Calculated properties

Task: estimate the r2SCAN with a full core hole result for an O atom (neighbours Ga at 1.85 Å (which has 4 O), Zn at 1.93 Å (4 O), Zn at 2.09 Å (3 O), Zn at 2.13 Å (3 O); 3.22 Å from the defect) at an O vacancy (charge 0; the missing O was bonded to 1 Ga and 3 Zn; nearest metals Zn at 1.5 Å, Zn at 1.6 Å, Zn at 1.9 Å, Ga at 1.9 Å and Zn at 3.7 Å) in amorphous ternary oxide containing gallium and zinc in a mole ratio of 1 to 1 (1 eV line broadening, absolute energy scale set by the measured peak of ZnO) (remark: not checked against measurements; a learned potential made the glass).
Answer: O K-edge XANES peak height (absolute cross section, peak 1 of 3) 0.91 Mb, O K-edge XANES peak height (absolute cross section, 2nd of 3 peaks) 1.15 Mb and σ_abs at the 3rd of 3 O K-edge peaks 0.54 Mb

Q: What does r2SCAN meta-GGA give for an O atom (bonded to 2 Ga and 2 Zn; 3.29 Å from the defect) at an O vacancy holding two H (charge +2; as one H on metal and a hydroxyl; the missing O was bonded to 2 Ga and 2 Zn; nearest metals Ga at 1.7 Å, Ga at 2.3 Å, Zn at 2.4 Å, Zn at 2.5 Å and Ga at 3.5 Å) in amorphous Ga-Zn oxide (Ga:Zn = 2:1) (remark: not checked against measurements; a learned potential made the glass; without the cell's charged background, about 0.2 eV higher per unit of positive charge; with the core hole its sign may differ)?
A: The initial-state chemical shift of the O 1s binding energy from its mean in the defect-free film is 0.28 eV and the initial-state chemical shift of the O 1s XPS binding energy from the same atom's defect-free value is 0.23 eV.

Task: estimate the DLPNO-CCSD(T)/CBS//B3LYP-D4 plus ωB97M-V/SMD solvation result for the aqueous cleavage of the Ge-Si bond of GeH2F-SiH3 (a cluster model of SiGe) by HF2⁻ (3 further explicit waters, etchant at 1 mol/L, associative path) (remark: this method missed its lab check; the change with temperature is unreliable; rough, as its top isn't a saddle; ωB97M-V's barriers for Ge and SiGe are far above those from measured etch rates).
Answer: log₁₀(k_TST/s⁻¹) per bond (80 °C, [etchant] = 1 M) -12.5

Task: estimate the r2SCAN on r2SCAN+rVV10 geometries result for one H2 molecule in In2O3 glass (at one cell's bottleneck, in a ring of 4 In and 4 O atoms, centred 1.74 Å from the nearest atom of the undisturbed glass, closest contact H to O 1.67 Å) (remark: not checked against measurements; a learned potential made the glass; bonds of the glass change; for the intact gas, which may also react with the glass).
Answer: permeation energy barrier ΔE_perm (top of the easiest pathway through the glass, with the free gas as zero) 2.15 eV and diffusion barrier (highest point on the lowest-barrier path through the glass, relative to the lowest-energy site) 2.10 eV

Q: What does LC-ωPBE-D3(BJ)/SMD//B3LYP-D4 give for cleavage of the SiF2-Si back bond (the Si-Si bond) by aqueous HF and H3O⁺ on an edge of a ten-atom Si cluster capped with H, representing a Si(100) face (1 M pre-complexed etchant, +3 explicit H2O, associative route) (remark: this method missed its lab check; the change with temperature is unreliable; B3LYP-D4 and ωB97M-V disagree, so the saddle may be misplaced)?
A: The common logarithm of the transition-state theory (TST) rate per bond per second with 1 molar pre-associated etchant at 80 °C is -6.6.

Q: What does HISS + transition-state theory with a kT/h prefactor give for a regular O atom near the interface of SiO2 on the polar faces of 4H-SiC (2.5 Å into the amorphous SiO2 from interface 2, the C face, (000-1), of 4H-SiC against SiO2, total charge +1, reaction: H in a bond of the channel → H on the interface's O) (remark: one path at one site in one model; the bonds that change differ from those named; may include a change elsewhere in the stack; not checked against measurements)?
A: The log10 of the zero-point-energy-corrected forward reaction frequency in Hz (s⁻¹) at 125 °C is -10.3, the log10 of the zero-point-energy-corrected forward reaction frequency in Hz (s⁻¹) at 400 °C is -0.6, the log10(k_reverse [s⁻¹]) at 125 °C, incl. ZPE is -11.2 and the log10(k_reverse [s⁻¹]) at 400 °C, incl. ZPE is -1.1.

Task: estimate the r2SCAN on HSE06 geometries result for the (N(i)–N(i)) defect complex in 2H-aluminium nitride (charge +1, spin 1/2, about C1 symmetry, nucleus: Al with 4 N at 1.85 to 1.88 Å, 2.91 Å from the atom with the most spin) (remark: the isotropic part lacks core polarization).
Answer: isotropic hyperfine parameter a for ²⁷Al 19.3 MHz and ²⁷Al anisotropic hyperfine constant b (A∥ = a + 2b) 2.23 MHz

Task: estimate the HSE06 on r2SCAN geometries result for an O atom (bonded to 4 Ga at 1.88 to 2.17 Å) in amorphous In-Ga oxide (In:Ga = 1:5) (defect-free, quenched sample 5) (remark: such values missed their lab check; a learned potential made the glass).
Answer: ¹⁷O quadrupolar coupling constant C_Q -2.13 MHz

Task: estimate the r2SCAN+rVV10 result for a single Bi adatom at an A step (with a square microfacet) of Al(111) (remark: this method missed its lab check on metal adatoms).
Answer: atomic adsorption energy at the ascending step edge, relative to the free atom (negative if bound) -3.222 eV

Task: estimate the LAK on r2SCAN geometries result for an O atom (bonded to 1 In, 1 Ga and 2 Zn; 2.95 Å from the defect) at an O vacancy holding two H (charge 0; as two H on metals; the missing O was bonded to 1 In, 1 Ga and 2 Zn; nearest metals Ga at 1.8 Å, Zn at 2.1 Å, In at 2.4 Å, Zn at 2.6 Å and Ga at 3.3 Å) in a-InGaZnO (In:Ga:Zn = 1:1:4) (remark: such values missed their lab check; a learned potential made the glass).
Answer: ¹⁷O quadrupolar coupling constant C_Q -2.51 MHz

Task: estimate the PBEsol on HSE06 geometries result for the (V(In)–Se(P)) defect complex in zinc-blende indium monophosphide in F-43m (net charge -1, electron spin 1/2, roughly Cs local symmetry).
Answer: sum of In atomic spin populations 0.06 electrons, sum of P atomic spin populations 0.93 electrons and sum of Se atomic spin populations 0.01 electrons

Q: What does rev-vdW-DF2 give for S-Ga-Ga-Se-Se-Ga-Ga-S (bottom to top) Ga2SSe bilayer of GaSe-type layers in AbbA CbbC stacking (stacking order: bottom → top, anions: uppercase) (remark: not checked against measurements)?
A: The absolute VBM position (referenced to the vacuum above) is -6.017 eV and the E_C − E_vac,top is -4.407 eV.

Task: estimate the r2SCAN meta-GGA result for an O atom (bonded to 4 In; 2.58 Å from the defect) at an O vacancy with one H 2.8 Å away (charge -1; as H on metal; the missing O was bonded to 3 In; the metals nearest to the vacant site are In at 1.5 Å, In at 1.9 Å, In at 2.3 Å, In at 2.8 Å and In at 3.4 Å) in amorphous ternary oxide containing indium and zinc in a mole ratio of 5 to 1 (remark: not checked against measurements; a learned potential made the glass; metals trap two of the electrons, and in HSE06 such forms are almost never as stable as charge +1; without the cell's charged background, about 0.2 eV higher per unit of positive charge; with the core hole its sign may differ).
Answer: initial-state chemical shift of the O 1s binding energy from its mean in the defect-free film 0.00 eV and initial-state chemical shift of the O 1s XPS binding energy from the same atom's defect-free value 0.11 eV

Task: estimate the DD-PBE0 on HSE06 geometries result for a vanadium-for-Si substitution adjacent to a Ge-for-Si substitution in 4H-carborundum (4H polytype, charge 0, spin 1/2, on the hexagonal site of Si and the quasi-cubic site of Si, about Cs symmetry, nucleus: C with 3 Si at 1.86 to 1.89 Å and 1 V at 1.95 Å, 1.95 Å from the atom with the most spin).
Answer: isotropic HFCC for ¹³C -16.4 MHz, dipolar ¹³C hyperfine coupling constant T (A∥ = a_iso + 2T) -0.82 MHz and ∫(ρ↑ − ρ↓) dV over the atom's Voronoi cell -0.015 electrons

Task: estimate the rev-vdW-DF2 result for HfF4 adsorbed on Hf/N-terminated HfN(100) (remark: this method missed its lab check).
Answer: adsorption energy, with more negative values meaning stronger binding -3.23 eV and formation energy referenced to solid Hf and gas-phase HF and H2 -9.63 eV

Task: estimate the HISS + one-dimensional multiphonon theory with HSE06 coupling result for the (H(i)–Nb(Hf)) defect complex in monoclinic hafnium(IV) oxide in P21/c (total spin moment of 1 μB in the -1 charge state and 2 μB in the -2 charge state, with a metastable structure in the -1 charge state) (remark: the pair isn't bound at some charges; such values missed their lab check badly, and real capture can be far faster).
Answer: direct multiphonon electron capture cross-section at 300 K, charge state -1 3.2e-17 cm²

Task: estimate the rev-vdW-DF2//r2SCAN+rVV10 result for the reaction Ga(C2H5)3(g) + H* → Ga(C2H5)2* + C2H6(g) (exchange with a surface group; the molecule's C atom bonds to the surface group's H atom, and the rest of the molecule stays on the surface) at a surface P atom on H-terminated GaP(001)-(2×2) (one hydrogen atom per dimer, 1.18 nm² surface cell) (remark: not checked against measurements).
Answer: barrier height referenced to the adsorbed state 0.79 eV, apparent activation energy (TS relative to the separated reactants) -0.28 eV and energy barrier of the reverse surface reaction, from adsorbed products 1.12 eV

Q: What does DD-r2SCAN give for Cl on Se's site in 2H-WSe2 in P63/mmc (net spin 0 μB at charge +1 and 1 μB at charge 0) (remark: such values missed their lab check)?
A: The Franck–Condon relaxation energy in charge state +1 after a vertical transition from charge state 0 is 0.36 eV, the Huang–Rhys factor S for relaxation in charge state +1 from the geometry of charge state 0 is 14, the ħΩ (charge +1, +1/0 configuration coordinate) is 26 meV, the ħΩ (charge 0, +1/0 configuration coordinate) is 14 meV and the emission FWHM at 0 K for hole capture in charge state 0 is 0.21 eV.

Q: What does ωB97X-D3(BJ) give for gaseous Si(OCH3)(OH)3?
A: The net dipole moment is 0.38 D.

Q: What does harmonic transition-state theory on optB88-vdW//rev-vdW-DF2 give for the reaction Al(CH3)2* + CuCl* → Al(CH3)2Cl* + Cu* on Al/Cu-terminated η2-CuAl(001) (axes b < c < a) (remark: the same calculation in rev-vdW-DF2 missed its lab check on barriers)?
A: The base-10 logarithm of the per-site forward rate constant in s⁻¹ at 200 °C and unit coverages is 9.6, the base-10 logarithm of the per-site forward rate constant in s⁻¹ at 300 °C and unit coverages is 10.2, the base-10 logarithm of the per-site forward rate constant in s⁻¹ at 400 °C and unit coverages is 10.6 and the log10(k_rev/s⁻¹) at 300 °C, per site at unit coverages is 10.4.

Task: estimate the r2SCAN+rVV10 result for one triplet O2 molecule in amorphous GeSe2 (at one cell's bottleneck, centred 2.12 Å from the nearest atom of the undisturbed glass, closest contact O to Se 2.76 Å, at the transition state) (remark: a learned potential made the glass; the search can miss sites where the gas takes an electron or reacts; the top is approximate, as no saddle converged).
Answer: total Bader charge of the molecule -0.17 e, proportion of the isolated molecule's spin that remains localised on it 0.93, guest molecule bond length 1.238 Å, largest atomic displacement u_max (glass atoms only) 0.94 Å and E_strain (glass) 0.47 eV

Task: estimate the r2SCAN+rVV10//rev-vdW-DF2 result for Ti(CH3)Cl3* + H* → Ti(CH3)Cl2* + HCl* over Si/Ti-terminated C54-TiSi2(131), axes labelled so that a < b < c (remark: the same calculation in rev-vdW-DF2 missed its lab check; the path's real top is probably higher; probably too high; only an estimate, as no saddle converged; a reactant or product has no intact minimum).
Answer: barrier height from the separately adsorbed reactants 2.18 eV

Q: What does rev-vdW-DF2 give for the band of the antisymmetric Si-C stretch of C bonded to four Si (mixed with the rock of SiH3 bonded to Si; rock of SiH2 bonded to C and Si; the lower in wavenumber of 2 such; one mode per cell) at the reacting site after the step Si2H6(g) → Si2H5* + H* (at the two atoms of one dimer (bare Si and bare C)) on clean Si(001)-(2×1) surface (in-plane cell area of 2.4 nm²) (remark: the product may have lower forms)?
A: The bond length averaged over the stretching bonds is 1.956 Å.

Q: What does ωB97X-D3(BJ) give for the ligand redistribution TiH2F2(g) + SiH4(g) → TiH3F(g) + SiH3F(g)?
A: The S(TS) − S(separated reactants) at 298 K and 1 bar on the singlet spin surface is -132.5 J/(mol K) and the change in zero-point energy on going from the free reactants to the singlet transition state is 6.7 kJ/mol.